DFT results

Calculations on a Zn atom (bonded to 4 O; 3.79 Å from the defect) at an O vacancy (charge +2; the missing O was bonded to 1 In and 3 Zn; nearest metals Zn at 2.2 Å, In at 2.3 Å, Zn at 2.3 Å, Zn at 2.9 Å and Zn at 3.7 Å) in amorphous multicomponent oxide with In, Ga and Zn cations in a mole ratio of 5:1:6 with r²SCAN (remark: such values missed their lab check; a learned potential made the glass; includes a lasting rearrangement of the glass) yield a nuclear quadrupole coupling constant C_Q of ⁶⁷Zn of 17.0 MHz and an electric field gradient asymmetry parameter of 0.17.
With r²SCAN, we obtain for a Zn atom (bonded to 4 O; 3.43 Å from the defect) at an O vacancy (charge 0; the missing O was bonded to 3 Ga; nearest metals Ga at 1.3 Å, Ga at 1.8 Å, Ga at 2.9 Å, Zn at 3.4 Å and Ga at 3.5 Å) in amorphous gallium-zinc oxide (2:1 Ga:Zn) (remark: such values missed their lab check; a learned potential made the glass; includes a lasting rearrangement of the glass) a nuclear quadrupole coupling constant C_Q of ⁶⁷Zn of 28.0 MHz and an electric field gradient asymmetry parameter of 0.84.